Crystal	Method	Minimum bond length from adsorbed-species oxygen to surface rhodium [Å]	Minimum bond length from adsorbed-species carbon to surface rhodium [Å]	d(O–C) in the adsorbate [Å]	Largest C-C bond length inside the adsorbate [Å]
cyclo-C(CHCO)CHCHCHCH adsorbed on Rh(100)	rev-vdW-DF2	2.30	1.98	1.32	1.48